{"compound": "Cs2Mg2Zn6As3P3", "space_group": "C2", "system": "C2 order with 73% unlike pairs", "method": "HSE", "computed smallest direct gap [eV]": 1.175}
{"compound": "C14H8N2Se3", "space_group": "Pca2_1", "system": "at a pressure of 8 GPa", "method": "HSE06+D3", "computed smallest direct gap [eV]": 1.767, "hole mass (harmonic mean over directions) [m_e]": 0.972}
{"compound": "TiCa2O4", "space_group": "I4/mmm", "method": "AM05", "computed smallest direct gap [eV]": 2.121}
{"compound": "TlGeSbBr6", "space_group": "P312", "method": "DFT-LDA", "computed smallest direct gap [eV]": 1.953}
{"compound": "monoclinic AgCNS", "system": "under uniaxial strain of +3% in the [100] direction, other dimensions fixed", "method": "HSE", "computed smallest direct gap [eV]": 3.861}
{"compound": "Al2Au2S3Te", "space_group": "C2", "method": "N12-SX", "computed smallest direct gap [eV]": 2.480, "hole mass (harmonic mean over directions) [m_e]": 0.582}
{"compound": "Sn2Mg4STe5", "space_group": "P3m1", "method": "HSE", "computed smallest direct gap [eV]": 1.069}
{"compound": "monoclinic tetrathiafulvalene (C6H4S4)", "method": "r2SCAN+D4", "computed smallest direct gap [eV]": 1.438}
{"compound": "TaRbBr6", "space_group": "R-3m", "method": "HSEsol", "computed smallest direct gap [eV]": 3.059, "hole mass (harmonic mean over directions) [m_e]": 1.751}
{"compound": "C18H18Cl2N2O2", "space_group": "P-1", "system": "(010)-plane biaxial strain: -2%", "method": "B3PW91", "computed smallest direct gap [eV]": 4.339}
{"compound": "wurtzite-stannite SnHgAg2Se4", "system": "-2% uniaxial deformation along [001]", "method": "HSE", "computed smallest direct gap [eV]": 0.469}
{"compound": "Bi3SbSeTe5", "space_group": "R3m", "method": "r2SCAN+D4", "computed smallest direct gap [eV]": 0.602}
{"compound": "HfZr3Sr4O12", "space_group": "P4/mmm", "system": "at a pressure of 2 GPa", "method": "mBJ", "computed smallest direct gap [eV]": 4.804}
{"compound": "Li4NCl", "space_group": "R-3m", "method": "PBE0@PBE", "computed smallest direct gap [eV]": 3.782}
{"compound": "tilasite (MgCaAsO4F)", "method": "optB86b-vdW", "computed smallest direct gap [eV]": 4.347}
{"compound": "VInSrBaO6", "space_group": "F-43m", "system": "same cell size and shape as BaSrCoVO6", "method": "optB88-vdW", "computed smallest direct gap [eV]": 2.244}